Simulation summary

TM predicts that a (11-20) slab of CuYSi (space group P-6m2) (4.1 Å slab) has a work function Φ of 3.69 eV.

r²SCAN predicts that the (101) surface of Pd5Ni (space group P4/mmm) (7.9 Å film) has a work function Φ of 4.69 eV.

PBEsol predicts that a (001) slab of Pt3Ti2 (space group Cmcm) (9.2 Å slab) has a work function Φ of 4.62 eV.

r²SCAN predicts that the (010) surface of Ca3Pd2Sn3 (space group C2/m) (4.6 Å film) has a work function Φ of 3.45 eV.

PBEsol predicts that the (11-20) surface of V4InC2As (space group P-6m2) (4.5 Å film) has a work function Φ of 4.30 eV.

r²SCAN predicts that a (100) slab of InY4Se3 (space group I4/mmm) (8.7 Å slab) has a work function Φ of 3.20 eV.

HISS gives a (100) slab of Zr3Hf2YN6 (space group C2/m) (20.6 Å slab) a work function Φ of 1.98 eV.

r2SCAN+SOC gives a (11-20) slab of Ru3V2Ge2 (space group R3m) (8.3 Å slab) a work function Φ of 4.53 eV.

rev-vdW-DF2 gives a 2D sheet of CoFePI (space group Pmm2) (2-layer-thick film) (remark: doubtful) a work function Φ of 3.27 eV.

PBEsol gives a (100) slab of ordered Sc2S0.5Te2.5 (space group C2/m) (8.4 Å slab) a work function Φ of 4.71 eV.

r²SCAN predicts that a (10-10) slab of Al3ZnMg3Ge2 (space group P-62m) (5.8 Å slab) (remark: doubtful) has a work function Φ of 4.25 eV.

r²SCAN gives a (10-10) slab of C14 V2Ta (8.7 Å slab) a work function Φ of 4.15 eV.

PBEsol predicts that the (001) surface of FeCo6Ni2 (space group Immm) (10.5 Å film) has a work function Φ of 4.77 eV.

r²SCAN predicts that a (10-10) slab of In5Sr (space group P6/mmm) (9.0 Å slab) has a work function Φ of 3.86 eV.

vdW-DF-cx predicts that the (110) surface of ZrCu2In (space group Fm-3m) (4.5 Å film) has a work function Φ of 3.94 eV.

r²SCAN predicts that a (11-20) slab of GaCrTaC (space group P-3m1) (7.5 Å slab) (remark: doubtful) has a work function Φ of 3.91 eV.

HSE06 predicts that the (100) surface of Pd8SnAs2 (space group P-1) (4.5 Å film) has a work function Φ of 4.72 eV.

HSE06 predicts that a (100) film of YRu2GeSi (about 8 Å thick, with Co for the outermost Ru) (remark: doubtful: this k-mesh is coarse for a metal) has a work function Φ of 3.94 eV.

LDA predicts that a (100) slab of Ag4Pd2Ba (space group I4/mmm) (7.0 Å slab) has a work function Φ of 3.87 eV.

HSE06 gives a (100) slab of CrB-type YGe (4.2 Å slab) a work function Φ of 3.82 eV.

r²SCAN gives a (11-20) slab of InKH (space group R-3m) (7.6 Å slab) a work function Φ of 2.66 eV.

PBEsol gives a (100) slab of Co2B (space group I4/mcm) (7.4 Å slab) a work function Φ of 4.24 eV.

r2SCAN+D4 gives a 2D sheet of AgBrCl (space group P2_1/m) (2-layer-thick film) a work function Φ of 6.73 eV.

HSE06 predicts that a (101) slab of AgCaF4 (space group I4_1/a) (9.9 Å slab) has a work function Φ of 6.99 eV.

r2SCAN+rVV10 predicts that the (010) surface of HfTiNi2 (space group P21/m) (4.0 Å film) has a work function Φ of 4.27 eV.

HSE12s gives a (100) slab of In3Ru (space group P4_2/mnm) (10.5 Å slab) (remark: doubtful: the run may have ended in a false, metastable or unconverged electronic or spin state) a work function Φ of 4.02 eV.

r²SCAN predicts that a (101) slab of Zn2Ni3W (space group P4/mmm) (7.7 Å slab) has a work function Φ of 4.47 eV.

HSEsol predicts that the (11-20) surface of Co3PtNi2 (space group P3m1) (7.7 Å film) (remark: doubtful: the run may have ended in a false, metastable or unconverged electronic or spin state) has a work function Φ of 4.49 eV.

HSE06 gives a (110) slab of InPd4Y5 (space group P4/mmm) (4.9 Å slab) a work function Φ of 3.00 eV.

HSE12 gives a (001) slab of CrGe2 (space group Pnma) (4.1 Å slab) (remark: doubtful) a work function Φ of 4.39 eV.

WC gives a (11-20) slab of CuNiTa (space group P-6m2) (6.2 Å slab) a work function Φ of 4.66 eV.

v2-sregTM predicts that a (010) slab of Sn2Zn2Sr (space group P2_1/m) (4.5 Å slab) (remark: doubtful) has a work function Φ of 3.66 eV.